HSE06+D3(BJ) predicts that V$_2$O$_5$ (space group P$\bar{1}$, #2) has a shear modulus (VRH average) of 29.95 GPa, a Young's modulus E in the Hill approximation of 78.33 GPa, an isotropic Poisson ratio (VRH) of 0.307, a longitudinal acoustic velocity (polycrystalline average) of 5.651 km s⁻¹, a speed of sound (shear waves, polycrystal) of 2.979 km s⁻¹ and a Debye temperature (elastic) of 424.1 K.

PET-OMAD-S (machine-learned potential) gives LiGaSnSe$_4$ (space group Aem2, #39) a speed of sound (shear waves, polycrystal) of 1.758 km s⁻¹ and a Debye temperature (elastic) of 197.5 K.

HSE06 predicts that KCd4Bi3 (space group P4/mmm) has a near-Fermi-level density of states (DOS, window half-width ≈ 0.2 eV) of 0.092 states/eV per atom.

HISS predicts that CH$_4$Bi$_2$O (space group P$\bar{4}$2$_1$m, #113) (at 3 GPa) has a theoretical band gap of 0.00 eV.

PBEsol predicts that CrMoN$_2$ (space group P4/mmm, #123) (at 9 GPa) has a unit-cell edge length a of 2.954 angstrom, a c-axis length of 4.141 angstrom, a density of 8.086 g/cc, a mean nearest-neighbour distance of 2.070 angstrom, a minimum distance from Mo to its nearest neighbors of 2.070 angstrom and a maximum distance from Mo to its first-shell neighbors of 2.089 angstrom.

TM predicts that Ruddlesden-Popper Ba$_4$Zr$_3$S$_{10}$ (space group I4/mmm, #139) (-1.5% uniaxial strain along [110]) has a theoretical direct gap E$_g$,dir of 0.797 eV.

PBEsol predicts that Cu$_2$ZnPbS$_4$ (space group P$\bar{4}$2m, #111) has a formation energy from the elements of -0.38 eV atom⁻¹.

PBEsol predicts that LiLuCl$_4$ (space group I4$_1$/a, #88) (+1.2% biaxial strain in the (100) plane) (remark: doubtful) has a m$_h$* (harmonic average over directions) of 2.143 mₑ.

PET-MAD-S 1.6+D3(BJ) (machine-learned potential) predicts that Mg2Zn2S3Se (space group R3m) has a formation energy from the elements of -1.33 eV atom⁻¹.

r2SCAN predicts that SnSi$_5$N$_8$ (space group Pm, #6) has an effective mass of electrons of 0.53 mₑ.

v2-sregTM predicts that CuBS$_2$ (space group P2$_1$, #4) (-0.75% uniaxial strain along [001]) has a m$_h$* (harmonic average over directions) of 1.522 mₑ.

r2SCAN+D3(BJ) gives BiS$_2$ (space group C2/m, #12) a formation energy from the elements of -0.43 eV atom⁻¹.